First-principles data

[HISS] monoclinic HfO2 (P21/c, #14), Au(Hf), net spin 1 μB at charge -2 and 0 μB at charge -3 (remark: it has rearranged away from the named sites; one vibration describes it poorly; such values missed their lab check): Huang Rhys factor (charge -2, from the geometry of charge -3) = 110, effective phonon energy (charge -2, along the -2/-3 configuration coordinate) = 20 meV, Huang Rhys factor (charge -3, from the geometry of charge -2) = 86, effective phonon energy (charge -3, along the -2/-3 configuration coordinate) = 17 meV, emission width at 0 K (electron capture at charge -2) = 0.38 eV
[r2SCAN] α-quartz SiO2, Nb(Si), net spin 2 μB at charge -1 and 1 μB at charge -2 (remark: a lower electronic state was found; one vibration describes it poorly; such values missed their lab check): Huang Rhys factor (charge -1, from the geometry of charge -2) = 68, effective phonon energy (charge -1, along the -1/-2 configuration coordinate) = 45 meV, effective phonon energy (charge -2, along the -1/-2 configuration coordinate) = 41 meV, emission width at 0 K (hole capture at charge -2) = 0.54 eV